DFT results

1. TlFeSe2 in C2/m: PBEsol (remark: not the ground state; doubtful) near-Fermi-level density of states (DOS, window half-width ≈ 0.2 eV) 0.600 states/eV per atom
2. Mg3ZnHf4Co6 in Pm: HISS near-Fermi-level density of states (DOS, window half-width ≈ 0.4 eV) 0.551 states/eV per atom
3. AlBiO3 in C2/m, -1% biaxial strain in the (001) plane: r2SCAN maximum distance from Al to its first-shell neighbors 1.948 Å, strain component in the direction normal to (001) 1.075 %
4. In3GaAlSb5 in Imm2: PET-MAD-S 1.6 (machine-learned potential) formation energy per atom -0.23 eV/atom